At the DFT (r2SCAN) level, cubic tin dioxide (space group Pa$\bar{3}$, #205) shows a median energy of the optical transitions of 8.994 eV.